## Au2N2C2SO (space group Pm)
HSE06+D3(BJ) results
remark: doubtful: it includes the strain energy of another functional's geometry
energy of formation: 0.19 eV/atom

## Al3NiCoIrZr3 (space group P-62m)
SevenNet-0 (machine-learned potential) results
energy of formation: -0.72 eV/atom

## NiRh4Mo3 (space group Cmm2)
vdW-DF-cx results
remark: doubtful: it includes the strain energy of another functional's geometry
energy of formation: -0.07 eV/atom

## NaBrF6 (space group R-3m)
SevenNet-l3i5 (machine-learned potential) results
energy of formation: -1.44 eV/atom

## Au5Fe (space group C2/m)
PBEsol results
energy of formation: 0.08 eV/atom

## ScYO4 (space group Cm)
SevenNet-0 (machine-learned potential) results
energy of formation: -2.86 eV/atom

## Ge2HfZrO6 (space group Pm)
MS1 results
energy of formation: -2.56 eV/atom

## CoWAs2 (space group P63/mmc)
RPA@r2SCAN results
energy of formation: -0.10 eV/atom